{"formula": "Ca3Ge(SO4)2(OH)6·3H2O", "sg": "P63/mmc", "xc": "r2SCAN meta-GGA", "Eg (r2SCAN, no SOC) [eV]": 5.54}
{"formula": "K2TiOS2", "sg": "C2/c, no. 15", "xc": "r2SCAN meta-GGA", "mh* (9° from c) [m₀]": 0.37, "hole effective mass at 9° from the normal to the bc plane [m₀]": 1.9, "b-axis hole effective mass [m₀]": 7.7}